HSE06 predicts that layered perovskite lanthanum dititanate (space group P2_1) has an energy of formation of -3.5 eV per atom. r2SCANh, of the electrons alone, at long wavelengths predicts that YBiO4 (space group P2/c) has a birefringence of 0.084 and a refractive index of 2.225. r2SCAN predicts that Hf2Te3 (space group R-3) has a net moment of 0.0 μB per atom. DD-r2SCANH with spin-orbit coupling predicts that La3InSe6 (space group Cmc2_1) has a computed band gap of 2.8 eV. r2SCAN+rVV10 predicts that ZrCoBi (space group F-43m) has a net moment of 0.0 μB per atom. r2SCAN, of the electrons alone, at long wavelengths gives Ca3Ge9B36C (space group R3m) a birefringence of 0.057 and a refractive index of 2.982. r2SCAN predicts that Sr4Zn (space group I4/mmm) has a net moment of 0.0 μB per atom. HSE06 predicts that BiScO4 (space group P2/c) (remark: with a line 93% as strong at 469 cm⁻¹) has a frequency of the strongest infrared line in HSE06 of 369 cm⁻¹.